1. TaVRu2 [P4/mmm]: HSE density of states within about 0.2 eV of the Fermi level 1.088 states/eV per atom, mean Fermi velocity 4.149 10⁵ m/s
2. Al₂Ir₅La [I4/mmm]: SCAN density of states within about 0.2 eV of the Fermi level 0.490 states/eV per atom
3. Al₂GaCuLa [Imm2]: MS2 density of states within about 0.2 eV of the Fermi level 0.269 states/eV per atom
4. Ag₄HfY [Cmmm]: GGA-PBEsol density of states within about 0.2 eV of the Fermi level 0.358 states/eV per atom, shear modulus (Hill average) 41.14 GPa, Young's modulus (Hill average) 109.9 GPa, Drude plasma energy (mean over directions) 3.118 eV, resistivity times mean free path, ρλ (mean over directions) 26.18 10⁻¹⁶ Ω m², Poisson's ratio (Hill average) 0.336
5. CuAuBa₂ [Amm2]: LAK density of states within about 0.2 eV of the Fermi level 0.736 states/eV per atom, mean Fermi velocity 4.240 10⁵ m/s
6. L12 PdNi₃: LAK density of states within about 0.2 eV of the Fermi level 1.155 states/eV per atom, spin polarisation near the Fermi level -79.44 %, largest spin moment on one atom 0.986 μB
7. CuTiGe [P4/nmm]: BLYP density of states within about 0.2 eV of the Fermi level 0.514 states/eV per atom
8. Al₄AgCa [F4̄3m]: DFT-LDA (remark: doubtful) density of states within about 0.2 eV of the Fermi level 0.675 states/eV per atom
9. CuCaO₂ [P4/mmm], -1.6% biaxial strain in the (110) plane: MS2 density of states within about 0.2 eV of the Fermi level 0.171 states/eV per atom, mean Fermi velocity 6.869 10⁵ m/s, energy relative to the unstrained cell 5.330 meV/atom, mean in-plane stress, positive in tension -4.773 GPa
10. TiSiTa2C4 [P2/m]: GGA-PBEsol density of states within about 0.2 eV of the Fermi level 0.320 states/eV per atom, shear modulus (Hill average) 177.2 GPa, Young's modulus (Hill average) 441.4 GPa, Poisson's ratio (Hill average) 0.245, longitudinal speed of sound in a polycrystal 7.250 km/s, transverse speed of sound in a polycrystal 4.213 km/s
11. AlRhSr₂ [R3m]: rev-vdW-DF2 density of states within about 0.2 eV of the Fermi level 0.697 states/eV per atom, mean Fermi velocity 3.720 10⁵ m/s
12. CuRhMg₄ [I422], +6.75% shear strain between [110] and [001]: HSE density of states within about 0.2 eV of the Fermi level 0.199 states/eV per atom, energy relative to the unstrained cell 9.385 meV/atom, shear stress 2.507 GPa